Q: What does r²SCAN+rVV10 give for F5K2OSb (space group P4nc)?
A: The formation enthalpy is -2.65 eV/atom.